DFT results

Within r2SCAN on r2SCAN+rVV10 geometries, an I atom (in HfI3; bonded to Hf; accepting 2 H bonds from O; one of 3 alike) of the adsorbed product of the step O-H* + HfI4 → O-HfI3* + HI on hydroxylated α-Al2O3(0001), with 15.3 bridging OH per nm² (coverage 0.73 per nm²) (remark: the product may have lower forms) is found to have a ground-state q_Bader(I) of -0.65 e, a Bader charge of I with the core hole (hole charge included) of 0.07 e, a screening electrons gained by the adsorbate with the core hole (Bader count, which overstates charge transfer) of 0.19 and a range of initial-state I 3d5/2 core-level shifts among like atoms (max − min) of 0.16 eV.
An I atom (in I3Ti; bonded to Ti, and to 3 Ru of the surface; one of 3 alike) of reacted TiI4 (split into I3Ti (on Ru) and I (on Ru)) on adsorbate-free Ru(0001) (at a coverage of 0.99/nm²) was studied in r2SCAN on r2SCAN+rVV10 geometries (remark: other products may be lower), where its ground-state q_Bader(I) equals -0.35 e, its Bader charge of I with the core hole (hole charge included) equals -0.04 e, its screening electrons gained by the adsorbate with the core hole (Bader count, which overstates charge transfer) equals 0.81 and its range of initial-state I 3d5/2 core-level shifts among like atoms (max − min) equals 0.07 eV.